When black dioptase (CuSiO$_{3}$) is calculated with DFT (r2SCAN), the shear modulus is 35 GPa and the Young's modulus is 93 GPa. We ran DFT (r2SCAN) on MgCdTeS (I4/mmm) and found that its density is 4.09 g/cm³, its energy above competing phases is 279 meV/atom and its cohesive energy is 2.85 eV/atom. We ran DFT (r2SCAN) on TlAg$_{16}$Ga$_{7}$B$_{8}$O$_{32}$ (101) (P1) and found that its surface energy is 0.56 J/m². We ran DFT (r2SCAN) on CaNb$_{2}$Ir$_{2}$ (I4/mmm) and found that its volume is 20.6 Å³ per atom. When FeSn$_{4}$ (P4/mmm) is calculated with DFT (r2SCAN), the bulk modulus is 60 GPa. When Cd$_{3}$ZnTe$_{4}$ (I$\bar{4}$2m) is calculated with r2SCAN+rVV10, the magnetic moment is 0.00 μB per atom. When YHf$_{2}$ (P6/mmm) is calculated with DFT (r2SCAN), the density is 9.89 g/cm³, the energy above competing phases is 205 meV/atom, the cohesive energy is 5.41 eV/atom and the states at Fermi level is 0.95 per eV per atom. When Mg2Ti3Pd17Au6 (P-1) is calculated with DFT (r2SCAN), the shear modulus is 55 GPa and the Young's modulus is 149 GPa.